First-principles data

* RbBiS2 (space group R-3m): PBE volume 29 Å³ per atom
* LiB2H7 (space group Cc): PBE energy of formation -0.2 eV per atom
* BiU2N2 (space group I4/mmm, no. 139): PBE largest atomic moment 1.24 μB, magnetisation 0.37 T, size of the spin polarisation at Fermi level 92 %, lead of parallel spins over the best other order 18 meV per magnetic atom
* BaGeTeO6 (space group P-6c2, no. 188): r2SCAN+rVV10 density 5.52 g/cm³, energy above competing phases -55 meV/atom, cohesive energy 4.90 eV/atom
* lead fluoride iodide (space group P4/nmm, no. 129): DD-r2SCANH with spin-orbit coupling calculated band gap 3.1 eV
* In6TeO12 (space group R-3, no. 148): HSE06 calculated band gap 3.0 eV
* Zn4ThN4 (space group P-3m1, no. 164): HSE06 energy of formation -0.3 eV per atom
* Ba2SrI6 (space group P-62m, no. 189): G0W0@r2SCAN (with r2SCAN's spin-orbit coupling added) calculated least direct gap by G0W0 with spin-orbit coupling 4.44 eV, calculated excess of the least direct gap over the band gap by G0W0 with spin-orbit coupling 0.00 eV
* Ti5SnS4 (space group P-6m2, no. 187): PBE density 5.07 g/cm³, cohesive energy 5.42 eV/atom, states at Fermi level 0.36 per eV per atom
* NbSCl (space group R3m, no. 160): r2SCAN+rVV10 volume 19 Å³ per atom
* Ti(SeO3)2 (space group P-3, no. 147): r2SCAN+rVV10 bulk modulus 30 GPa
* KBa2GaSe4 (space group I-42m), start: HSE06: derived from G0W0@HSE06 widening of HSE06's gap by G0W0 0.76 eV
* Na4Ni5O10 (space group C2/m, no. 12): r2SCAN+U energy of formation -1.3 eV per atom
* Mg4P2Po (space group Fd-3m, no. 227): r2SCANh calculated least direct gap 2.12 eV, density 3.46 g/cm³
* LiReO2F4 (space group C2221, no. 20): r2SCAN volume 15 Å³ per atom
* Rb2NaBiBr6 (space group Fm-3m, no. 225): r2SCAN+rVV10 energy of formation -1.5 eV per atom